formula	space group	observed	functional	result
1T-TiSe2	No. 164	density = 5.26 g/cm³ (hexagonal)	PBEsol	density 5.49 g/cm^3; D(EF) 0.33 per eV per atom
SbAsI3Br3	No. 146	-	r²SCAN+rVV10	density 4.54 g/cm^3; signed distance to the hull of all other phases (positive above) 18 meV per atom; energy of cohesion 2.25 eV atom⁻¹
Be2Zn2P3	R-3m	-	r²SCAN	density 3.56 g/cm^3; signed distance to the hull of all other phases (positive above) 99 meV per atom; energy of cohesion 3.17 eV atom⁻¹; D(EF) 0.22 per eV per atom
Na4MoO5	No. 79	-	r²SCAN	density 3.59 g/cm^3; signed distance to the hull of all other phases (positive above) 6 meV per atom; energy of cohesion 4.47 eV atom⁻¹
SrPt	No. 194	-	r²SCAN	density 8.53 g/cm^3; signed distance to the hull of all other phases (positive above) -27 meV per atom; energy of cohesion 4.64 eV atom⁻¹; D(EF) 0.31 per eV per atom
Cu2ZnSnS4	No. 82	density = 4.49 g/cm³ (tetragonal, directly measured density)	r²SCAN	density 4.60 g/cm^3; signed distance to the hull of all other phases (positive above) 2 meV per atom; energy of cohesion 3.62 eV atom⁻¹
L12 Ti3Hg	-	-	r²SCAN	density 7.94 g/cm^3; signed distance to the hull of all other phases (positive above) 32 meV per atom; energy of cohesion 3.74 eV atom⁻¹; D(EF) 0.60 per eV per atom
Li2TiS2	P-3m1	-	r²SCAN	density 2.67 g/cm^3; signed distance to the hull of all other phases (positive above) 145 meV per atom; energy of cohesion 4.17 eV atom⁻¹
Li5Zn2Al5H4	No. 166	-	r²SCAN+rVV10	density 2.69 g/cm^3; signed distance to the hull of all other phases (positive above) 46 meV per atom; energy of cohesion 2.70 eV atom⁻¹; D(EF) 0.17 per eV per atom
CaIn2P2	No. 194	-	r²SCAN+rVV10	density 4.50 g/cm^3; signed distance to the hull of all other phases (positive above) -68 meV per atom; energy of cohesion 3.69 eV atom⁻¹
YMgAu2	No. 225	-	PBE	density 10.05 g/cm^3; signed distance to the hull of all other phases (positive above) -35 meV per atom; energy of cohesion 3.74 eV atom⁻¹; D(EF) 0.53 per eV per atom
Sc2(CN2)3	P6/mmm	-	r²SCAN	density 2.11 g/cm^3; energy of cohesion 6.24 eV atom⁻¹
Li3ReO5	P21	-	r²SCAN	density 5.28 g/cm^3; energy of cohesion 4.98 eV atom⁻¹
LiAsP2O7	No. 14	-	r²SCAN	density 2.55 g/cm^3; signed distance to the hull of all other phases (positive above) 57 meV per atom; energy of cohesion 4.91 eV atom⁻¹
HfZrPdN	No. 63	-	r²SCAN	density 10.65 g/cm^3; signed distance to the hull of all other phases (positive above) 61 meV per atom; energy of cohesion 6.52 eV atom⁻¹; D(EF) 0.67 per eV per atom
LuAcCd2	No. 225	-	PBE	density 8.73 g/cm^3; signed distance to the hull of all other phases (positive above) 59 meV per atom; energy of cohesion 2.57 eV atom⁻¹; D(EF) 1.08 per eV per atom